Simulation summary

[r2SCAN] AlNiPdTi (F4̄3m): volume = 14 Å^3/atom